InScAl2O6 [P21/c] was studied in MACE-MPA-0 (machine-learned potential), where its average volume per atom equals 11.2 A^3/atom.

Within PBEsol, tetragonal Si2CSn [I-42d, no. 122] is found to have an average volume per atom of 16.7 A^3/atom.

Within PET-OMAD-S (machine-learned potential), hexagonal Ag2Ba2CS [P-6m2, no. 187] is found to have an average volume per atom of 23.0 A^3/atom.

monoclinic MoTiSi2 [P2_1/m, no. 11] was studied in PET-OMat-S (machine-learned potential) (remark: doubtful: it relaxed to a cell whose proportions differ from the given one's by over 8%), where its average volume per atom equals 14.5 A^3/atom.

Fe5Co [Cmmm] was studied in MEAM (force field), where its average volume per atom equals 11.6 A^3/atom.

hexagonal Mg2AsBr [P-6m2, no. 187] was studied in TPSS, where its average volume per atom equals 26.3 A^3/atom.

Within PBE+D3(BJ), monoclinic In2Sb2S3Te3 [Cm, no. 8] is found to have an average volume per atom of 27.1 A^3/atom.

Within PBEsol, Si2GeC [P-4m2] is found to have an average volume per atom of 15.0 A^3/atom.